Ba$_{3}$Pd$_{7}$In$_{2}$ (space group C2/m, no. 12); PET-MAD-S 1.6 (machine-learned potential); ΔE$_{f}$: -0.7 eV atom⁻¹
MnFe2Ni3 (space group Amm2); r²SCAN (remark: doubtful: it includes the strain energy of another functional's geometry); ΔE$_{f}$: 0.0 eV atom⁻¹
Sc$_{5}$ZrRh$_{4}$ (space group P4/mmm, no. 123); r²SCAN+SOC (remark: doubtful: it includes the strain energy of another functional's geometry); ΔE$_{f}$: -0.9 eV atom⁻¹
IrCo$_{2}$ (space group C2/m, no. 12); GAM (remark: doubtful); ΔE$_{f}$: 0.0 eV atom⁻¹
Cu3In (space group P63/mmc); PBEsol; ΔE$_{f}$: 0.0 eV atom⁻¹
Co$_{6}$HfZr$_{2}$Si$_{6}$ (space group Fmmm, no. 69); PBEsol; ΔE$_{f}$: -0.9 eV atom⁻¹
V$_{2}$NiCu (space group P4/mmm, no. 123); r²SCAN+rVV10; ΔE$_{f}$: 0.0 eV atom⁻¹
NiSn$_{4}$ (space group Ccce, no. 68); r²SCAN; ΔE$_{f}$: 0.0 eV atom⁻¹
Ir$_{4}$Bi$_{4}$Te$_{3}$S (space group R3, no. 146); PBEsol; ΔE$_{f}$: -0.2 eV atom⁻¹
TiAl$_{8}$ (space group I4/mmm, no. 139); SevenNet-l3i5 (machine-learned potential); ΔE$_{f}$: -0.2 eV atom⁻¹
CoNi$_{4}$Cu$_{3}$ (space group P3m1, no. 156); AM05 (remark: doubtful: it includes the strain energy of another functional's geometry); ΔE$_{f}$: 0.0 eV atom⁻¹
InGa$_{4}$P$_{4}$Sb (space group Imm2, no. 44); PET-OMat-S (machine-learned potential); ΔE$_{f}$: -0.3 eV atom⁻¹